First-principles data

DFT-r2SCAN run on CuZnZr4 in P4/mcc, #124 finished: reflectance (450 nm) = 53 %, reflectance (550 nm) = 59 %, reflectance (633 nm) = 62 %, reflectance (650 nm) = 63 %
DFT-r2SCAN run on ordered Mg0.75Zn0.25Ga3 in P4/mmm, #123 finished: reflectance (450 nm) = 89 %, reflectance (550 nm) = 89 %, reflectance (633 nm) = 90 %, reflectance (650 nm) = 90 %
DFT-r2SCAN run on NH4AgBr3 in P-4m2 finished: reflectance (450 nm) = 0.0 %, reflectance (550 nm) = 15 %, reflectance (633 nm) = 28 %, reflectance (650 nm) = 29 %
DFT-r2SCAN run on Au6Ba2GeIn in C2/m, #12 finished: reflectance (450 nm) = 58 %, reflectance (550 nm) = 59 %, reflectance (633 nm) = 62 %, reflectance (650 nm) = 64 %
DFT-r2SCAN run on Ga3IrLa2 in Cm, #8 finished: reflectance (450 nm) = 51 %, reflectance (550 nm) = 53 %, reflectance (633 nm) = 53 %, reflectance (650 nm) = 54 %
DFT-r2SCAN run on CoNi in R-3m finished: reflectance (450 nm) = 63 %, reflectance (550 nm) = 62 %, reflectance (633 nm) = 66 %, reflectance (650 nm) = 67 %
DFT-r2SCAN run on Cu3La2Ni in Pmm2, #25 finished: reflectance (450 nm) = 51 %, reflectance (550 nm) = 55 %, reflectance (633 nm) = 59 %, reflectance (650 nm) = 60 %
DFT-r2SCAN run on Mg4Rh in Pbam, #55 finished: reflectance (450 nm) = 58 %, reflectance (550 nm) = 62 %, reflectance (633 nm) = 61 %, reflectance (650 nm) = 61 %
DFT-r2SCAN run on Ca2Ni4ZnP3 in P-4m2 finished: reflectance (450 nm) = 42 %, reflectance (550 nm) = 55 %, reflectance (633 nm) = 54 %, reflectance (650 nm) = 55 %
DFT-r2SCAN run on Sc4ZnAl3 in R-3m finished: reflectance (450 nm) = 53 %, reflectance (550 nm) = 59 %, reflectance (633 nm) = 60 %, reflectance (650 nm) = 60 %
DFT-r2SCAN run on Au2InLa2 in P4/mbm, #127 finished: reflectance (450 nm) = 42 %, reflectance (550 nm) = 54 %, reflectance (633 nm) = 58 %, reflectance (650 nm) = 58 %
DFT-r2SCAN run on AuPd2RhSc4 in R-3m, #166 finished: reflectance (450 nm) = 23 %, reflectance (550 nm) = 49 %, reflectance (633 nm) = 53 %, reflectance (650 nm) = 55 %
DFT-r2SCAN run on CeHf2N4 in Cmcm finished: reflectance (450 nm) = 30 %, reflectance (550 nm) = 41 %, reflectance (633 nm) = 42 %, reflectance (650 nm) = 42 %
DFT-r2SCAN run on D019 GaTi3 in P63/mmc, #194 finished: reflectance (450 nm) = 54 %, reflectance (550 nm) = 57 %, reflectance (633 nm) = 54 %, reflectance (650 nm) = 53 %
DFT-r2SCAN run on Nb3SSe3 in P63/m, #176 finished: reflectance (450 nm) = 36 %, reflectance (550 nm) = 43 %, reflectance (633 nm) = 41 %, reflectance (650 nm) = 41 %
DFT-r2SCAN run on Cu4GaLa2Si3 in P-4m2, #115 finished: reflectance (450 nm) = 48 %, reflectance (550 nm) = 49 %, reflectance (633 nm) = 49 %, reflectance (650 nm) = 49 %
DFT-r2SCAN run on C2Fe4GaZn in P-6m2, #187 finished: reflectance (450 nm) = 52 %, reflectance (550 nm) = 54 %, reflectance (633 nm) = 54 %, reflectance (650 nm) = 55 %
DFT-r2SCAN run on AlC2GeNb4 in P-6m2, #187 finished: reflectance (450 nm) = 49 %, reflectance (550 nm) = 44 %, reflectance (633 nm) = 50 %, reflectance (650 nm) = 51 %
DFT-r2SCAN run on AlMgPt4Sc2 in P4/mmm, #123 finished: reflectance (450 nm) = 37 %, reflectance (550 nm) = 62 %, reflectance (633 nm) = 71 %, reflectance (650 nm) = 73 %
DFT-r2SCAN run on Au7Ba2Ga in P-4m2, #115 finished: reflectance (450 nm) = 49 %, reflectance (550 nm) = 58 %, reflectance (633 nm) = 58 %, reflectance (650 nm) = 57 %
DFT-r2SCAN run on Ga3Sc in P63/mmc, #194 finished: reflectance (450 nm) = 64 %, reflectance (550 nm) = 67 %, reflectance (633 nm) = 62 %, reflectance (650 nm) = 62 %
DFT-r2SCAN run on Cu2IrMg3Y3 in P-62m, #189 finished: reflectance (450 nm) = 43 %, reflectance (550 nm) = 59 %, reflectance (633 nm) = 63 %, reflectance (650 nm) = 63 %
DFT-r2SCAN run on Ca3SiZn3 in C2/m, #12 finished: reflectance (450 nm) = 48 %, reflectance (550 nm) = 46 %, reflectance (633 nm) = 51 %, reflectance (650 nm) = 51 %
DFT-r2SCAN run on Cu3RuS4 in I-42m, #121 finished: reflectance (450 nm) = 50 %, reflectance (550 nm) = 62 %, reflectance (633 nm) = 66 %, reflectance (650 nm) = 66 %
DFT-r2SCAN run on N2TaY in R-3m, #166 finished: reflectance (450 nm) = 63 %, reflectance (550 nm) = 77 %, reflectance (633 nm) = 80 %, reflectance (650 nm) = 81 %
DFT-r2SCAN run on CuP2Sm in I4/mmm, #139 finished: reflectance (450 nm) = 40 %, reflectance (550 nm) = 43 %, reflectance (633 nm) = 49 %, reflectance (650 nm) = 49 %
DFT-r2SCAN run on LaNiRu in Imma, #74 finished: reflectance (450 nm) = 54 %, reflectance (550 nm) = 57 %, reflectance (633 nm) = 59 %, reflectance (650 nm) = 60 %
DFT-r2SCAN run on VCoAl5 in P4/mmm finished: reflectance (450 nm) = 45 %, reflectance (550 nm) = 48 %, reflectance (633 nm) = 53 %, reflectance (650 nm) = 53 %
DFT-r2SCAN run on Hf4GeSiC2 in P-6m2 finished: reflectance (450 nm) = 51 %, reflectance (550 nm) = 50 %, reflectance (633 nm) = 49 %, reflectance (650 nm) = 48 %
DFT-r2SCAN run on AuHfPt2 in Pmmn, #59 finished: reflectance (450 nm) = 49 %, reflectance (550 nm) = 49 %, reflectance (633 nm) = 52 %, reflectance (650 nm) = 52 %
DFT-r2SCAN run on Mg2Ag in P-62m finished: reflectance (450 nm) = 84 %, reflectance (550 nm) = 82 %, reflectance (633 nm) = 76 %, reflectance (650 nm) = 74 %
DFT-r2SCAN run on Nb2Rh5Zr in Pbam, #55 finished: reflectance (450 nm) = 59 %, reflectance (550 nm) = 56 %, reflectance (633 nm) = 59 %, reflectance (650 nm) = 59 %